Computed values

[r2SCAN] BaZnAl2 [R-3m]: shortest Zn–Al distance = 2.61 angstrom, shortest Ba–Al distance = 3.54 angstrom
[r2SCAN] tetragonal La₃Y₂Mg [P4/mmm, #123]: mean atomic volume = 34.7 A^3/atom
[r2SCAN] tetragonal Na₂SrP₄O₁₂ [P4/nbm, #125]: electric field gradient V_zz at Na = 1.71 ×10²¹ V/m², asymmetry parameter of the electric field gradient at Na = 0.82, Na quadrupolar coupling magnitude = 4.29 MHz, highest ν_NQR(Na) = 2.38 MHz, electric field gradient V_zz at Sr = 1.95 ×10²¹ V/m², asymmetry parameter of the electric field gradient at Sr = 0.00
[r2SCAN] monoclinic Nb₂Pd₄Au₃ [C2/m, #12]: K_0 = 200 GPa
[r²SCAN+rVV10] monoclinic C₁₁H₁₆O₂S₅ [P2₁, #4]: average net Bader charge per C atom = 0.06 e, average net Bader charge per H atom = 0.06 e, average net Bader charge per O atom = -1.14 e, average net Bader charge per S atom = 0.14 e
[r2SCAN] Y8CSe3S3 [R-3m] (remark: metallic, and in good metals electrons carry most of the heat): Pugh's ratio B/G = 1.56, P-wave velocity V_P = 5.49 km s⁻¹, shear wave velocity = 3.23 km s⁻¹, Debye-averaged speed of sound = 3.58 km s⁻¹, characteristic Debye temperature Θ = 373 K, minimum lattice thermal conductivity = 0.82 W/(m K)
[r2SCAN] Zr2PtN [Cmcm]: absorptive part ε_2 of the interband dielectric function averaged from 800 to 2500 nm = 29
[r2SCAN] trigonal Sc₄Pt₂Zn₃ [P3̄m1, #164]: interband ε_2 at 0.5 eV = 73, interband ε_2 at 0.75 eV = 48, interband ε_2 at 1 eV = 41, interband ε_2 at 1.25 eV = 37, interband ε_2 at 1.5 eV = 27, interband ε_2 at 2 eV = 13
[r2SCAN] LaY3Co8P8 [P4/mmm]: La 5d partial density of states at the Fermi level per eV per La atom = 0.42, La 4f partial density of states at the Fermi level per eV per La atom = 0.11, Y 4d partial density of states at the Fermi level per eV per Y atom = 0.31, Co 3d partial density of states at the Fermi level per eV per Co atom = 0.46, P 3p partial density of states at the Fermi level per eV per P atom = 0.17
[r²SCAN+rVV10] monoclinic Tc₂O₃Br₄ [C2/m, #12]: calculated band gap = 0.00 eV
[r²SCAN+rVV10] WMoSe3S [P3m1]: calculated direct band gap = 0.84 eV, calculated E_g (with SOC) = 0.59 eV
[r²SCAN+U] monoclinic Na₃ScMo₂O₆ [C2/m, #12]: hole eff. mass (11° from a) = 2.6 m₀, b-axis hole mass m_h,b = 3.6 m₀, hole effective mass m_h* at 11° from the (001) normal = 5.0 m₀
[r²SCAN+rVV10] FrAuO2 [Cmcm]: effective mass of electrons along the crystallographic c axis = 0.82 m₀, electron effective mass along [100] = 3.9 m₀, electron effective mass along b = 10 m₀
[r2SCAN] cubic Mo₃PdN [Pm3̄m, #221]: interband ε_2 at 3 eV = 15, interband ε_2 at 5 eV = 9.5
[HSE06] monoclinic CsBSe₃ [P2₁/c, #14]: calculated direct band gap = 2.76 eV, calculated E_g (with SOC) = 2.64 eV
[r2SCAN] Hf5Sn2C3 [R-3m], 119Sn Mössbauer spectrum: δ_IS (Sn, rel. to CaSnO₃ or SnO₂) = 2.00 mm/s, quadrupole splitting (QS) at the Sn site = 2.37 mm/s, electric field gradient V_zz at Sn = -28.5 ×10²¹ V/m², asymmetry parameter of the electric field gradient at Sn = 0.00